With r²SCAN, we obtain for CdF$_6$Sn [R$\bar{3}$] (remark: doubtful) a hole mass (harmonic mean over directions) of 2.550 m_e.
Calculations on WMo3N4 [P-3m1] with RPBE (remark: doubtful: it includes the strain energy of another functional's geometry) yield a formation energy of -0.14 eV/atom.
Calculations on Sb4S3Te3 [C2/m] with PET-MAD-S 1.6+D3(BJ) (machine-learned potential) yield a volume of 29.4 Å³/atom.
Calculations on S$_2$ScTl [P6$_3$/mmc] (+5.4% shear, axes [0001] and [1$\bar{1}$00]) with LAK yield a hole mass (harmonic mean over directions) of 0.415 m_e, an energy relative to the unstrained cell of 4.490 meV/atom and a shear stress of 1.100 GPa.
With GGA-PBEsol, we obtain for Mn3PtF8 [P-42m] (on the lattice of Mn3NiF8) (remark: doubtful) a density of states within about 0.4 eV of the Fermi level of 0.310 states/eV per atom and a spin polarisation near the Fermi level of 90.57 %.
With GGA-PBE, we obtain for GeNiPtSi [Pm] (under biaxial strain of +1.5% in the (001) plane) a volume of 14.8 Å³/atom.
With GFN1-xTB (tight binding), we obtain for CSi$_5$ [P31m] a lowest optical phonon at the zone centre (negative if imaginary) of 118.9 cm⁻¹.
Calculations on HfNbO4 [P-4m2] with GGA-PBEsol yield an elastic constant C33 of 328.1 GPa, an elastic constant C44 of 26.49 GPa and a Poisson's ratio (Hill average) of 0.350.